DFT results

RuLaBa₂O₆ in No. 2, at 8 GPa
functional: DFT-HSE06
remark: not the ground state
net moment: 0.30 μB/atom